Computed values

orthorhombic indium zirconium tantalum nitride InZrTaN4 (space group Ima2) was studied in r2SCAN, of the electrons alone, at long wavelengths, where its optical refractive index equals 2.913 and its refractive index anisotropy (Δn) equals 0.093.
wolframite-type GaO4Ta (space group P2/c) was studied in r2SCAN, of the electrons alone, at long wavelengths, where its optical refractive index equals 2.151 and its refractive index anisotropy (Δn) equals 0.108.
Within r2SCAN, of the electrons alone, at long wavelengths, tetragonal cesium silver bismuth iodide Cs2AgBiI6 (space group I4/m) is found to have an optical refractive index of 2.382 and a refractive index anisotropy (Δn) of 0.032.
monoclinic BCaNaO3 (space group C2/m) was studied in r2SCAN, of the electrons alone, at long wavelengths, where its optical refractive index equals 1.643 and its refractive index anisotropy (Δn) equals 0.073.
β-BiKS2 was studied in r2SCAN, of the electrons alone, at long wavelengths, where its optical refractive index equals 2.628 and its refractive index anisotropy (Δn) equals 0.765.
trigonal magnesium beryllium arsenide MgBe2As2 (space group P-3m1) was studied in r2SCAN, of the electrons alone, at long wavelengths, where its optical refractive index equals 3.065 and its refractive index anisotropy (Δn) equals 0.016.
monoclinic palladium vanadium oxide PdV2O6 (space group P2/m) was studied in r2SCAN, of the electrons alone, at long wavelengths, where its optical refractive index equals 2.214 and its refractive index anisotropy (Δn) equals 0.693.
LiHgB3O6 (space group P21/c) was studied in r2SCAN, of the electrons alone, at long wavelengths, where its optical refractive index equals 1.715 and its refractive index anisotropy (Δn) equals 0.216.